Calculated properties

With DFT-r2SCAN, we obtain for As-doped Σ9 (114)[1-10] symmetric tilt grain boundary in bcc Mo (substituting for Mo 2.1 Å from the boundary plane, one solute atom per 0.84 nm²) (remark: this method missed its lab check) an E_seg vs. substitutional solute in bulk Mo (E_seg < 0: segregation favored) of -0.72 eV.